First-principles data

Q: What does r²SCAN+rVV10 give for MgZnC₂N₄ in I2₁2₁2₁, no. 24?
A: The net moment is 0.00 μB per atom.

Q: What does r²SCAN give for Zr₃Tl₄O₁₂ in P1̄, no. 2?
A: The shear modulus is 50 GPa and the Young's modulus is 133 GPa.

Q: What does r²SCAN give for ZnMo₂ in P2₁/m, no. 11?
A: The volume is 15.1 Å³ per atom.

Q: What does HSE06 give for InLaSrSeS₃ in Pmc2₁, no. 26?
A: The calculated least direct gap is 2.04 eV and the calculated band gap with spin-orbit coupling is 1.87 eV.

Task: estimate the r²SCAN+rVV10 result for Ca2HgCdMo4O16 in P-4.
Answer: volume 12.6 Å³ per atom

Q: What does PBEsol give for the (111) surface of Ca6Mg23 in Fm-3m?
A: The surface energy is 0.73 J/m².

Q: What does r²SCAN give for La3Au8Ga3 in C2/m?
A: The energy of formation is -0.73 eV per atom.

Task: estimate the r²SCAN result for Sc4Mo12N21 in P-62m.
Answer: density 7.06 g/cm³, energy above competing phases 45 meV/atom, cohesive energy 5.92 eV/atom and states at Fermi level 0.11 per eV per atom

Task: estimate the PBEsol result for AlBe₃CuO₅ in R3m, no. 160.
Answer: net moment 0.00 μB per atom

Task: estimate the r²SCAN result for the (130) surface of BaZnO2 in Cmcm.
Answer: adsorption energy of whole H2 in r2SCAN -0.17 eV

Q: What does r²SCAN give for BaPbAl₄O₁₄B₄ in P1̄, no. 2?
A: The bulk modulus is 52 GPa.

Q: What does r²SCAN+U give for Mn₈Sb₁₆O₃₃ in P1, no. 1?
A: The largest atomic moment is 4.19 μB, the magnetisation is 0.00 T and the lead of parallel spins over the best other order is -23 meV per magnetic atom.

Task: estimate the r²SCAN+rVV10 result for Cd₃Hg in P6₃/mmc, no. 194.
Answer: volume 21.6 Å³ per atom

Q: What does r²SCAN give for Pd₃Ca₂O₅ in P4₂/nmc, no. 137?
A: The volume is 12.1 Å³ per atom.

Q: What does r²SCAN+rVV10 give for NiTaCs₂As₂ in P4̄m2, no. 115?
A: The density is 5.41 g/cm³, the energy above competing phases is 93 meV/atom, the cohesive energy is 3.97 eV/atom and the states at Fermi level is 0.63 per eV per atom.

Q: What does PBEsol give for NbScN₂ in R3̄m, no. 166?
A: The bulk modulus is 275 GPa.

Q: What does r²SCAN+rVV10 give for Cs₂S₂ (dicesium disulfide) in Immm, no. 71?
A: The bulk modulus is 15 GPa.

Task: estimate the HSE06 result for AlScSrO₄ in Pnma, no. 62.
Answer: energy of formation -3.20 eV per atom

Q: What does G₀W₀@r²SCAN give for Na₈SiS₆O₂₄ in P3̄, no. 147?
A: The calculated band gap by G0W0 is 9.48 eV.

Q: What does r²SCAN give for Ti₅S₄ in I4/m, no. 87?
A: The energy of formation is -1.42 eV per atom.

Q: What does r²SCAN+rVV10 give for the (100) spinel Sc₂CdSe₄ surface (remark: may be polar)?
A: The surface energy is 0.77 J/m².

Q: What does r²SCAN, against HSE06's band edges give for Cuᵢ in Al₂Be₂O₅ in C222₁, no. 20?
A: The defect's donor level, below the conduction-band bottom is 1.72 eV, the defect's acceptor level, above the valence-band top is 6.29 eV and the defect's deepest level, from the nearer band edge is 3.01 eV.

Task: estimate the MS2 result for Nb₂Sr₇O₁₂ in R3̄, no. 148.
Answer: net moment 0.00 μB per atom

Q: What does r²SCAN+rVV10 give for ScSiSe₃ in R3̄, no. 148?
A: The density is 4.23 g/cm³, the energy above competing phases is -1 meV/atom and the cohesive energy is 4.63 eV/atom.

Task: estimate the r²SCAN+rVV10 result for CsC₈Te in P2₁/c, no. 14.
Answer: energy of formation -0.16 eV per atom

Task: estimate the r²SCAN result for GaInAs₂ in Pna2₁, no. 33.
Answer: density 5.45 g/cm³, energy above competing phases 17 meV/atom and cohesive energy 3.15 eV/atom

Q: What does r²SCAN give for LiGeSe2 in C2/m?
A: The net moment is 0.00 μB per atom.

Task: estimate the r²SCAN+rVV10 result for SrSn2Bi in Cmcm.
Answer: density 7.14 g/cm³, energy above competing phases 64 meV/atom, cohesive energy 3.27 eV/atom and states at Fermi level 0.38 per eV per atom

Task: estimate the r²SCAN+rVV10 result for the (111) AgAc₂S surface in Cmcm, no. 63.
Answer: work function 2.70 eV

Q: What does r²SCAN+rVV10 give for the (111) surface of Ni₃P (trinickel phosphide) in Pnma, no. 62 (spin polarization neglected)?
A: The surface energy is 2.10 J/m².

Q: What does r²SCAN give for Pd₉BaCs₅Se₁₂ in Cmme, no. 67?
A: The bulk modulus is 22 GPa.

Q: What does r²SCAN give for the (111) Ni₂W₃CP surface in Fd3̄m, no. 227 (slab: large)?
A: The adsorption energy of N by r2SCAN is -2.20 eV, the adsorption energy of O by r2SCAN is -2.00 eV and the adsorption energy of N less that of O by r2SCAN is -0.19 eV.